TaVNi₄ (Pmmn); r²SCAN; formation energy -0.25 eV per atom
MgCu₂WN₄ (I4̄2m), +1.5% uniaxial strain along [100]; BLYP; density of states within about 0.2 eV of the Fermi energy 0.687 states/eV per atom